We ran DFT (r2SCAN) on hexagonal Cu₃As (space group #185) and found that its crystallographic density D_x is 8.27 g/cm³, its energy relative to competing phases is 70 meV atom⁻¹, its cohesive energy (E_coh) is 3.57 eV per atom and its density of states at the Fermi level is 0.19 per eV per atom. Experimentally, Cu3As (domeykite (α), cubic, I-43d) has a density of 7.7 g/cm³.
When Ni₂RhP (space group #63) is calculated with DFT (r2SCAN), the crystallographic density D_x is 9.06 g/cm³, the energy relative to competing phases is 50 meV atom⁻¹, the cohesive energy (E_coh) is 5.00 eV per atom and the density of states at the Fermi level is 0.65 per eV per atom.
When K₃Ta(O₂)₄ (space group #121) is calculated with r2SCAN+rVV10, the E_f is -1.62 eV per atom.
When TmTi₃₁C₃₂ (space group #12) is calculated with DFT (r2SCAN), the bulk elastic modulus is 257 GPa.